Calculated properties

We ran HSE06 on CsYCuBr<sub>6</sub> (P1) and found that its calculated minimum direct band gap is 2.08 eV. When La<sub>2</sub>In<sub>2</sub>Si (Cmcm) is calculated with r2SCAN, the La 5d orbital occupancy per atom is 2.1, the barycentre of the filled part of the La 5d band referenced to the Fermi energy is -1.71 eV, the La 4f orbital occupancy per atom is 0.1, the barycentre of the filled part of the La 4f band referenced to the Fermi energy is -1.43 eV, the In 5s orbital occupancy per atom is 1.0 and the barycentre of the filled part of the In 5s band referenced to the Fermi energy is -6.17 eV. We ran r2SCAN on Th(BH<sub>4</sub>)<sub>3</sub> (Fm-3c) and found that its unscreened free-carrier plasma energy ħω_p is 1.81 eV, its first (lowest) plasmon energy is 1.95 eV, its width Δ(ħω) of the transparency band above the plasmon is 4.00 eV, its solar energy absorption of an opaque layer is 72 %, its luminous transmittance of a 10 nm thick film is 99 % and its mean imaginary part of the interband dielectric function from 800 to 2500 nm is 5.2. When Ni<sub>6</sub>GaAl<sub>2</sub> (P-3m1) is calculated with r2SCAN, the average atomic basin volume of nickel from Bader analysis is 13.2 Å3, the average atomic basin volume of gallium from Bader analysis is 11.7 Å3 and the average atomic basin volume of aluminum from Bader analysis is 5.5 Å3. We ran r2SCAN on Ta<sub>5</sub>Ru<sub>6</sub>Ga (Immm) and found that its N_5d(E<sub>F</sub>) of Ta in states/(eV·Ta atom) is 0.85, its N_4d(E<sub>F</sub>) of Ru in states/(eV·Ru atom) is 0.69, its N_4s(E<sub>F</sub>) of Ga in states/(eV·Ga atom) is 0.037 and its N_4p(E<sub>F</sub>) of Ga in states/(eV·Ga atom) is 0.12. When LiRaYS3 (Cmcm) is calculated with r2SCAN, the hole mass parallel to the c-axis is 0.75 m_0, the effective hole mass parallel to a is 1.3 m_0 and the b-axis hole effective mass is 1.3 m_0. We ran r²SCAN+U+rVV10 on RbAg<sub>2</sub>MnBr<sub>6</sub> (P1) and found that its Mn quadrupolar coupling constant C<sub>Q</sub> (absolute value) is 26.0 MHz and its highest nuclear quadrupole resonance frequency of manganese is 7.71 MHz. When AgMn<sub>3</sub>Sn<sub>2</sub>S<sub>8</sub> (R3m) is calculated with r2SCAN, the net spin moment is 0.0 μB/atom.